Simulation summary

gas-phase reaction InEt → InH + C2H4 | ωB97M(2)//PBE0-D3(BJ) (remark: not checked against measurements) | reaction enthalpy at 298 K 103.7 kJ/mol
silicon [Fd-3m], F interstitial at the 90° Shockley partial dislocation, Burgers vector 1/6⟨112⟩, line along ⟨110⟩, glide plane (111), core structure: glide set, with the double-period reconstruction, one defect per 15.4 Å of line | DFT (r2SCAN) | distance from F to its nearest atom (in the bulk, charge +1) 1.75 Å | Löwdin charge of F (in the bulk, charge +1) -0.41 e
NEtMe2 adsorbed on α-cristobalite SiO2(101) with 4.9 single silanols per nm², coverage 0.61 per nm², intact | rev-vdW-DF2//r²SCAN+rVV10 (remark: the same calculation in r2SCAN+rVV10 missed its lab check) | adsorption energy (negative if bound) -0.92 eV
Mo_6 cluster on the clean NiAl(110) surface, lowest-energy non-flat-lying structure | r²SCAN+rVV10 | shortest Mo-Mo distance within the cluster 2.33 Å | shortest distance to a surface Ni atom 2.53 Å | net Bader charge on the cluster -0.12 e | net Hirshfeld spin moment on the cluster 1.2 μB | adhesion energy against the free cluster frozen in this shape (positive if bound) 12.79 eV
a-InGaZnO4 obtained at a quenching rate of 3 K ps⁻¹, O atom (bonded to 2 In, 1 Ga and 1 Zn; 3.32 Å from the defect) at interstitial H (charge -1; as H on metal; nearest metals In at 1.8 Å, Ga at 2.1 Å, Ga at 2.6 Å, Ga at 2.8 Å and Ga at 2.8 Å) | LAK on r²SCAN geometries (remark: such values missed their lab check; a learned potential made the glass; usually not the lowest form at this charge; includes a lasting rearrangement of the glass) | quadrupole coupling C_Q of ¹⁷O -3.10 MHz
Ru(CH2CHCHCH) adsorbed on the Ru(10-11) surface | RPBE//rev-vdW-DF2 (remark: the same calculation in rev-vdW-DF2 missed its lab check) | formation energy (against Ru(s), CH4(g) and H2(g)) 4.68 eV
molybdenum disilicide [I4/mmm], W_Si center | PBEsol on r²SCAN geometries (remark: not checked against measurements; may not be converged with the cell's size) | solution energy (against bulk W and bulk Si) 3.79 eV
Si0.5Ge0.5(100)-(2×1) with one H per dimer atom, etch step (*Ge)2(*SiH)GeH + Cl2(g) → (*Ge)2GeHCl + *SiHCl (Cl2 breaking the Ge-Si dimer bond), lateral cell area of 1.22 nm² | r²SCAN+rVV10 (remark: not checked against measurements; one random arrangement of the alloy) | adsorption energy before reaction (negative if bound) -0.25 eV | reaction energy (from the separated reactants to the product) -3.28 eV
4H-SiC(0001) with bilayer-height steps and H termination away from the reaction site, reaction NH3(g) → NH2* + H* (dissociative adsorption) at two neighbouring atoms of a step's edge (bare C and bare C), 2.62 nm² slab cell | HSE06-D3(BJ)//r²SCAN+rVV10 (remark: r2SCAN+rVV10 missed its lab check on barriers; a spin crossing wasn't calculated) | activation barrier (from the adsorbed state) 0.24 eV | transition-state energy (relative to the separated reactants) -1.16 eV | reverse barrier 1.80 eV
bare (0001) face of beta-Si3N4, C atom (in C5H7O2; bonded to O and 2 C, and to N of the surface; one of 2 alike) of reacted acetylacetone (enol) (split into C5H7O2 (on N and Si) and H (on N)), surface coverage 0.67 nm⁻² | HSE06 ΔSCF on r²SCAN+rVV10 geometries (remark: its lab check passed, but had no case like this; the surface is metastable, as it has a lower form; other products may be lower) | core-level C 1s binding energy (from the vacuum level of the adsorbate-free surface, calibrated to one measured line) 293.25 eV
O-deficient site (V_O) with 2 H added, close to the a-HfO2/a-In2O3 interface, 0.6 Å from interface 1 on the amorphous In2O3 side | HISS (remark: one site in one model; a lower structure may be missing; the passivant doesn't stay bonded at the defect; includes a wider rearrangement of the stack; not checked against measurements) | passivation reaction energy (negative if exothermic) exchanging atoms with H2 molecules (Fermi level at mid-gap of amorphous In2O3) -6.33 eV
amorphous In-Ga-Zn oxide (In:Ga:Zn = 4:2:3), O atom (bonded to 4 In; to 3 In and 1 Zn without the defect; 3.71 Å from the defect) at an O vacancy holding one H (charge +1; as H on metal; the missing O was bonded to 2 In and 2 Ga; nearest metals Ga at 1.8 Å, Ga at 2.1 Å, In at 2.5 Å, In at 2.5 Å and Zn at 3.2 Å) | DFT (r2SCAN) (remark: such values missed their lab check; a learned potential made the glass) | quadrupole coupling C_Q of ¹⁷O -2.48 MHz | field-gradient asymmetry η 0.46
non-crystalline In-Ga oxide of metal composition In:Ga = 1:1, O atom (bonded to 1 In and 2 Ga at 1.86 to 2.07 Å), pristine structure from quench run 1 | LAK on r²SCAN geometries (remark: such values missed their lab check; a learned potential made the glass) | quadrupole coupling C_Q of ¹⁷O 5.31 MHz
Y3Pt2Ga9 [Immm], r2SCAN structure, axes a < b < c | HSE06 + Boltzmann transport with a constant mean free path (remark: the same calculation in r2SCAN missed its lab check; so anisotropic that a polycrystal's value can lie far from the mean) | apparent carrier density from the size of the mean Hall coefficient at 295 K 3.21 ×10²² cm⁻³ | Hall mobility at 295 K per nm of mean free path 0.951 cm²/(V s)
polar orthorhombic Hf0.5Zr0.5O2 (space group 29) with cation-site Ca at 3.12% and compensating O vacancies on 1.56% of the O sublattice, (001) film, equibiaxial strain -3%, one SQS realization, cell contents Zr16Hf15CaO63 | DFT (r2SCAN) (remark: not checked against measurements) | lattice constant a 5.111 Å | lattice constant b 4.904 Å | lattice constant c 5.203 Å
the gas-phase reaction SnCl3(NEt2) → SnCl3(NHEt) + C2H4 | ωB97M(2)//PBE0-D3(BJ) (remark: not checked against measurements) | reaction enthalpy at 298 K 81.9 kJ/mol